Q: What does rev-vdW-DF2 give for H (No. 64) (remark: doubtful)?
A: The average volume per atom is 11.8 A^3/atom.

Task: estimate the r2SCAN result for Hf2PbSnO6 (No. 38).
Answer: average volume per atom 14.2 A^3/atom